DFT results

compound; space group; system; method; remark; activation energy of diffusion at a fixed vacancy concentration [eV]
Nb4N3; I4/mmm, tetragonal; W diffusion via vacancies, on the Nb sublattice, in a pair with one Nb vacancy; PBEsol on r2SCAN geometries; the same calculation in r2SCAN missed its lab check; 3.64